Calculated properties

PBEsol predicts that CoPtMo2 in Pmm2 has a S-wave velocity of the polycrystalline material of 3.344 km/s and a Θ_D (elastic) of 462.6 K.
PBEsol predicts that NiRu3Ti2 in R-3m has a c33 of 380.8 GPa, a c44 of 88.15 GPa, an isotropically averaged Drude plasma energy of 3.377 eV, a ħω_p,ab of 3.480 eV, a Drude plasma frequency for light polarized along c of 3.160 eV and a ρ × λ (directional average) of 9.548 10⁻¹⁶ Ω m².
r2SCAN predicts that WV in Fd-3m ((111) in-plane biaxial strain of +1.5%) has a near-Fermi-level density of states (DOS, window half-width ≈ 0.2 eV) of 0.892 states/eV per atom, an average Fermi velocity of 5.114 10⁵ m/s, an E(ε) − E(0) of 5.862 meV per atom and an avg. in-plane stress (+ = tension) of 4.434 GPa.
BLYP gives Sr2AgIn3 in Cm (remark: doubtful: it includes the strain energy of another functional's geometry) an E_form of -0.4 eV/atom.